HSE06 hybrid DFT run on zinc-blende gallium phosphide (space group F-43m), vacancy-Zn pair (VP–ZnGa), charge +1, spin 1/2, about C3v symmetry, nucleus: Ga with 3 P at 2.32 Å, with the most spin, mean of 3 alike (remark: this charge is never the stable one; the isotropic part lacks core polarization) finished: A_iso(⁶⁹Ga) = 125 MHz, anisotropic part (A∥ − a_iso)/2 of the ⁶⁹Ga hyperfine interaction = 36.1 MHz
r²SCAN on HSE06 geometries run on wurtzite gallium nitride, interstitial Ir (Ir_i), charge 0, spin 1/2, about Cs symmetry, nucleus: Ga with 4 N at 1.95 to 1.99 Å and 1 Ir at 2.58 Å, 2.58 Å from the atom with the most spin, mean of 2 alike (remark: the isotropic part lacks core polarization; in a test radical the isotropic part was over 25% off the all-electron value) finished: A_iso(⁶⁹Ga) = -14.0 MHz, anisotropic part (A∥ − a_iso)/2 of the ⁶⁹Ga hyperfine interaction = 0.62 MHz
HSE06 hybrid DFT run on beta-Ga2O3 (space group C2/m), In on Ga's site next to interstitial O, charge -1, spin 1/2, on the Ga site with 6 O at a mean 2.00 Å, about C1 symmetry, nucleus: Ga with 6 O at 1.92 to 2.13 Å, 2.68 Å from the atom with the most spin (remark: this charge is never the stable one; the isotropic part lacks core polarization) finished: A_iso(⁶⁹Ga) = -19.6 MHz, anisotropic part (A∥ − a_iso)/2 of the ⁶⁹Ga hyperfine interaction = -0.46 MHz
HSE06 hybrid DFT run on InGaZnO4 (IGZO) (space group P2/m), Mg-Li pair (MgZn–LiZn), Ga and Zn ordered in rows, charge +1, spin 1, about Cs symmetry, nucleus: Ga with 4 O at 1.84 to 1.87 Å, 2.67 Å from the atom with the most spin, mean of 2 alike (remark: the isotropic part lacks core polarization) finished: A_iso(⁶⁹Ga) = -18.0 MHz, anisotropic part (A∥ − a_iso)/2 of the ⁶⁹Ga hyperfine interaction = 0.26 MHz
PBEsol on HSE06 geometries run on zinc-blende gallium arsenide (space group F-43m), vacancy-Te pair (VGa–TeAs), charge 0, spin 1, about C3v symmetry, nucleus: Ga with 4 As at 2.45 to 2.46 Å, 4.85 Å from the atom with the most spin, mean of 3 alike (remark: the ground state is unsure; probably depends on the cell's size; the isotropic part lacks core polarization) finished: A_iso(⁶⁹Ga) = -5.01 MHz, anisotropic part (A∥ − a_iso)/2 of the ⁶⁹Ga hyperfine interaction = 0.24 MHz
DD-PBE0 on HSE06 geometries run on B1 magnesium oxide, Ga-Ga pair (GaMg–GaMg), charge +1, spin 1/2, about C2v symmetry, nucleus: Ga with 6 O at 2.07 to 2.27 Å, part of the defect and with the most spin (remark: this charge is never the stable one; the isotropic part lacks core polarization) finished: A_iso(⁶⁹Ga) = 8164 MHz, anisotropic part (A∥ − a_iso)/2 of the ⁶⁹Ga hyperfine interaction = 6.60 MHz